Task: estimate the PET-MAD-S 1.6 (machine-learned potential) result for MgCd2Zn2S5 (R3m).
Answer: frequency of the lowest Γ-point optical mode (negative values denote imaginary frequencies) 32.38 1/cm, κl,avg (300 K) 7.677 W m⁻¹ K⁻¹, lattice thermal conductivity κ⊥ (normal to c) at 300 K 9.056 W m⁻¹ K⁻¹ and mean phonon thermal conductivity κph at 300 K, excluding phonon-isotope scattering 7.957 W m⁻¹ K⁻¹

Q: What does DFT-r2SCAN give for orthorhombic ZnV2O6 (No. 38) (under an applied pressure of 4 GPa)?
A: The frequency of the lowest Γ-point optical mode (negative values denote imaginary frequencies) is -51.59 1/cm, the average high-frequency dielectric constant is 3.900 and the isotropically averaged refractive index n(λ → ∞) is 1.975.

Task: estimate the DFT-HSE06 result for orthorhombic Zr2RuSi2 (No. 71) (uniaxial [001] strain of -0.5%).
Answer: frequency of the lowest Γ-point optical mode (negative values denote imaginary frequencies) 152.8 1/cm

Q: What does rVV10 give for Zr2S3Te (P3m1)?
A: The frequency of the lowest Γ-point optical mode (negative values denote imaginary frequencies) is 26.31 1/cm.

Task: estimate the PET-OMat-S (machine-learned potential) result for tetragonal LaAuGa6 (No. 123) (-1% equibiaxial strain in (100)).
Answer: frequency of the lowest Γ-point optical mode (negative values denote imaginary frequencies) 42.40 1/cm

Q: What does DFT-PBEsol give for tetragonal ZrPd2Au (No. 139)?
A: The frequency of the lowest Γ-point optical mode (negative values denote imaginary frequencies) is 124.5 1/cm.

Task: estimate the PET-OMAD-S (machine-learned potential) result for Cs2K2Mg4SbAs3 (I4mm) (+1.5% biaxial strain in the (001) plane).
Answer: frequency of the lowest Γ-point optical mode (negative values denote imaginary frequencies) 50.82 1/cm

Q: What does PBEsol+SOC give for trigonal PtCu2 (No. 164)?
A: The frequency of the lowest Γ-point optical mode (negative values denote imaginary frequencies) is 82.56 1/cm.

Q: What does DFT-r2SCAN give for tetragonal LiAgAl2Se4 (No. 82)?
A: The frequency of the lowest Γ-point optical mode (negative values denote imaginary frequencies) is 49.06 1/cm.

Task: estimate the rVV10 result for rhombohedral C5As4 (No. 161).
Answer: frequency of the lowest Γ-point optical mode (negative values denote imaginary frequencies) 20.83 1/cm

Task: estimate the SevenNet-0 (machine-learned potential) result for Sc2AgIn (Fm-3m).
Answer: frequency of the lowest Γ-point optical mode (negative values denote imaginary frequencies) 77.40 1/cm

Task: estimate the vdW-DF3-opt1 result for cubic ordered Mg0.5Zn0.5KF3 (No. 225).
Answer: frequency of the lowest Γ-point optical mode (negative values denote imaginary frequencies) 61.67 1/cm